* hydroxylated m-HfO2(001) slab with 7.6 bridge-bonded OH per nm² of surface, surface Hf atom (bonded to 6 O, and to O of the adsorbate; 1.1 Å below the adsorbate-free surface's top heavy atom; one of 2 alike) beside intact adsorbed CO2, at a coverage of 0.95/nm²: r2SCAN ΔSCF on r2SCAN+rVV10 geometries (remark: its lab check passed, but had no case like this; a bond of the surface opens; less sure for a transition metal in a compound) ΔE_B(Hf 4f7/2) relative to the substrate line 0.21 eV, initial-state Hf 4f7/2 chemical shift referenced to the substrate signal -0.01 eV, relaxation contribution to the Hf 4f7/2 chemical shift with respect to the substrate peak 0.22 eV